[DFT (r2SCAN)] Si substituting for Al at the Σ5 (310)[001] symmetric tilt grain boundary in θ-CuAl2, substituting on the most compressed Al site, one solute atom per 0.91 nm² (remark: not checked against measurements): energy of the segregated solute minus that of the solute on a substitutional site in bulk CuAl₂ = -0.12 eV
[DFT (r2SCAN)] Si substituting for Al at the coincidence interface of Al-terminated θ-CuAl2(001) with O-terminated α-quartz SiO2(0001), solute on an Al site, 3.6 Å from the interface, 1.08 nm²/solute, 3:5 matched surface cells, rotated 15°, SiO₂ strained by 3.5%/-0.4% (remark: not checked against measurements; an idealized interface, with no sites tried inside the SiO2; the partner has distorted): energy of the segregated solute minus that of the solute on a substitutional site in bulk CuAl₂ = -0.06 eV